Simulation summary

With r2SCAN+rVV10 on rescaled r2SCAN geometries, we obtain for the bound H–vacancy pair, with the vacancy on the N site, in Nb2N (P-31m, #162) (the lowest of the inequivalent N sites, H next to 6 Nb) (remark: not checked against measurements) an interstitial H–vacancy binding energy without zero-point correction (positive = attractive) of 0.61 eV and a trapping energy of interstitial hydrogen at the vacancy (positive if trapping is favourable, including r2SCAN zero-point energy) of 0.60 eV.
Calculations on the bound H–vacancy pair, with the vacancy on the Mo site, in Mo3Si (Pm-3n, #223) (H next to 3 Mo and 1 Si) with PBEsol on rescaled r2SCAN geometries (remark: not checked against measurements) yield an interstitial H–vacancy binding energy without zero-point correction (positive = attractive) of 1.05 eV and a trapping energy of interstitial hydrogen at the vacancy (positive if trapping is favourable, including r2SCAN zero-point energy) of 1.11 eV.
Calculations on the bound H–vacancy pair, with the vacancy on the Al site, in Al3Nb (I4/mmm, #139) (the lowest of the inequivalent Al sites, H next to 2 Nb and 2 Al) with r2SCAN+rVV10 on rescaled r2SCAN geometries (remark: not checked against measurements) yield an interstitial H–vacancy binding energy without zero-point correction (positive = attractive) of 0.87 eV.
With RPBE on rescaled r2SCAN geometries, we obtain for the bound H–vacancy pair, with the vacancy on the W site, in WC (P-6m2, #187) (H next to 1 C) (remark: not checked against measurements) an interstitial H–vacancy binding energy without zero-point correction (positive = attractive) of 0.92 eV and a trapping energy of interstitial hydrogen at the vacancy (positive if trapping is favourable, including r2SCAN zero-point energy) of 0.95 eV.
With r2SCAN+rVV10 on rescaled r2SCAN geometries, we obtain for the bound H–vacancy pair, with the vacancy on the C site, in NbC (Fm-3m, #225) (H next to 6 Nb) (remark: not checked against measurements) an interstitial H–vacancy binding energy without zero-point correction (positive = attractive) of 2.02 eV and a trapping energy of interstitial hydrogen at the vacancy (positive if trapping is favourable, including r2SCAN zero-point energy) of 2.19 eV.
With RPBE on rescaled r2SCAN geometries, we obtain for H trapped at a vacancy of N in HfN (Fm-3m) (H next to 6 Hf) (remark: not checked against measurements) an interstitial H–vacancy binding energy without zero-point correction (positive = attractive) of 1.54 eV and a trapping energy of interstitial hydrogen at the vacancy (positive if trapping is favourable, including r2SCAN zero-point energy) of 1.68 eV.
Calculations on H at a vacancy trap site in Al (Fm-3m, #225) (H next to 3 Al) with r2SCAN meta-GGA yield an interstitial H–vacancy binding energy without zero-point correction (positive = attractive) of 0.46 eV and an E_bind(H_i–vacancy) incl. ZPE (attraction positive) of 0.46 eV.
With r2SCAN on rescaled RPBE geometries, we obtain for H at a vacancy trap site in Co (Fm-3m, #225) (ferromagnetic, H next to 5 Co) (remark: this functional tends to overestimate metals' moments) an interstitial H–vacancy binding energy without zero-point correction (positive = attractive) of 0.34 eV and an energy released on trapping interstitial hydrogen at the vacancy (positive if exothermic, with RPBE zero-point correction) of 0.37 eV.
With r2SCAN meta-GGA, we obtain for the bound H–vacancy pair, with the vacancy on the C site, in AlTa2C (P6_3/mmc, #194) (H next to 6 Ta) (remark: not checked against measurements) an interstitial H–vacancy binding energy without zero-point correction (positive = attractive) of 0.94 eV and an E_bind(H_i–vacancy) incl. ZPE (attraction positive) of 0.96 eV.
Calculations on H trapped at a vacancy of Ta in TaB2 (P6/mmm) (H next to 1 B) with r2SCAN+rVV10 on rescaled r2SCAN geometries (remark: not checked against measurements; the real crystal is probably full of vacancies, unlike this ideal one) yield an interstitial H–vacancy binding energy without zero-point correction (positive = attractive) of 1.11 eV and a trapping energy of interstitial hydrogen at the vacancy (positive if trapping is favourable, including r2SCAN zero-point energy) of 1.13 eV.
With RPBE on rescaled r2SCAN geometries, we obtain for the bound H–vacancy pair, with the vacancy on the Ta site, in TaC (Fm-3m, #225) (H next to 1 C) (remark: not checked against measurements) an interstitial H–vacancy binding energy without zero-point correction (positive = attractive) of 1.80 eV and a trapping energy of interstitial hydrogen at the vacancy (positive if trapping is favourable, including r2SCAN zero-point energy) of 1.84 eV.
With RPBE on rescaled r2SCAN geometries, we obtain for H trapped at a vacancy of Mo in Mo2C (Pbcn) (H next to 3 Mo and 1 C) (remark: not checked against measurements) an interstitial H–vacancy binding energy without zero-point correction (positive = attractive) of 0.31 eV and a trapping energy of interstitial hydrogen at the vacancy (positive if trapping is favourable, including r2SCAN zero-point energy) of 0.26 eV.
Calculations on H at a vacancy trap site in Zr (P6_3/mmc, #194) (H next to 3 Zr) with PBEsol on rescaled r2SCAN geometries yield an interstitial H–vacancy binding energy without zero-point correction (positive = attractive) of 0.21 eV and a trapping energy of interstitial hydrogen at the vacancy (positive if trapping is favourable, including r2SCAN zero-point energy) of 0.18 eV.
Calculations on H trapped at a vacancy of Cu in CuAl2 (I4/mcm) (H next to 2 Al) with r2SCAN meta-GGA (remark: not checked against measurements; a site further from the vacancy may bind it more) yield an interstitial H–vacancy binding energy without zero-point correction (positive = attractive) of -0.01 eV and an E_bind(H_i–vacancy) incl. ZPE (attraction positive) of -0.02 eV.
With r2SCAN meta-GGA, we obtain for H trapped at a vacancy in Rh (Fm-3m) (H next to 3 Rh) an interstitial H–vacancy binding energy without zero-point correction (positive = attractive) of 0.49 eV and an E_bind(H_i–vacancy) incl. ZPE (attraction positive) of 0.44 eV.
With PBEsol on rescaled r2SCAN geometries, we obtain for the bound H–vacancy pair, with the vacancy on the V site, in AlV2C (P6_3/mmc, #194) (H next to 3 V, one Al atom moved from its own site to a site of V) (remark: not checked against measurements) an interstitial H–vacancy binding energy without zero-point correction (positive = attractive) of 0.75 eV and a trapping energy of interstitial hydrogen at the vacancy (positive if trapping is favourable, including r2SCAN zero-point energy) of 0.73 eV.
Calculations on the bound H–vacancy pair, with the vacancy on the N site, in Ti2N (P4_2/mnm, #136) (H next to 6 Ti) with r2SCAN+rVV10 on rescaled r2SCAN geometries (remark: not checked against measurements) yield an interstitial H–vacancy binding energy without zero-point correction (positive = attractive) of 0.38 eV and a trapping energy of interstitial hydrogen at the vacancy (positive if trapping is favourable, including r2SCAN zero-point energy) of 0.41 eV.
Calculations on H trapped at a vacancy of Rh in RhAl (Pm-3m) (H next to 1 Rh and 4 Al) with r2SCAN meta-GGA (remark: not checked against measurements) yield an interstitial H–vacancy binding energy without zero-point correction (positive = attractive) of 0.87 eV and an E_bind(H_i–vacancy) incl. ZPE (attraction positive) of 0.85 eV.
With PBEsol on rescaled r2SCAN geometries, we obtain for the bound H–vacancy pair, with the vacancy on the Ti site, in TiN (Fm-3m, #225) (H next to 1 N) (remark: not checked against measurements) an interstitial H–vacancy binding energy without zero-point correction (positive = attractive) of 1.91 eV and a trapping energy of interstitial hydrogen at the vacancy (positive if trapping is favourable, including r2SCAN zero-point energy) of 1.87 eV.
With r2SCAN meta-GGA, we obtain for the bound H–vacancy pair, with the vacancy on the Ni site, in Al3Ni2 (P-3m1, #164) (H next to 2 Al) (remark: not checked against measurements) an interstitial H–vacancy binding energy without zero-point correction (positive = attractive) of 0.32 eV and an E_bind(H_i–vacancy) incl. ZPE (attraction positive) of 0.36 eV.
With RPBE on rescaled r2SCAN geometries, we obtain for H at a vacancy trap site in Ag (Fm-3m, #225) (H next to 5 Ag) an interstitial H–vacancy binding energy without zero-point correction (positive = attractive) of 0.20 eV and a trapping energy of interstitial hydrogen at the vacancy (positive if trapping is favourable, including r2SCAN zero-point energy) of 0.19 eV.
With r2SCAN meta-GGA, we obtain for the bound H–vacancy pair, with the vacancy on the N site, in AlTiN2 (I4_1/amd, #141) (H next to 3 Ti and 3 Al) (remark: not checked against measurements) an interstitial H–vacancy binding energy without zero-point correction (positive = attractive) of 2.53 eV and an E_bind(H_i–vacancy) incl. ZPE (attraction positive) of 2.65 eV.
Calculations on H trapped at a vacancy of Ni in Ni3Si (Pm-3m) (H next to 5 Ni) with r2SCAN+rVV10 on rescaled r2SCAN geometries (remark: not checked against measurements) yield an interstitial H–vacancy binding energy without zero-point correction (positive = attractive) of 0.47 eV and a trapping energy of interstitial hydrogen at the vacancy (positive if trapping is favourable, including r2SCAN zero-point energy) of 0.48 eV.
With r2SCAN+rVV10 on rescaled r2SCAN geometries, we obtain for the bound H–vacancy pair, with the vacancy on the W site, in WN (Pm-3m, #221) (H next to 3 W, host N displaced off the lattice sites) (remark: not checked against measurements) an interstitial H–vacancy binding energy without zero-point correction (positive = attractive) of 0.75 eV and a trapping energy of interstitial hydrogen at the vacancy (positive if trapping is favourable, including r2SCAN zero-point energy) of 0.70 eV.